Q: What does r²SCAN give for Sb substituting for Se in tetragonal NpOSe (P4/nmm, tetragonal) (1 in 8)?
A: The ΔE_sub is 1.23 eV.